ScZn11 (space group I4_1/amd, No. 141) by r2SCAN => mean Bader effective charge QB of Sc 1.54 e, mean Bader effective charge QB of Zn -0.14 e
BaCr(PO4)2 (space group C2/m, No. 12) by r²SCAN+U => average on-site plus induced spin moment μs per Cr 2 μB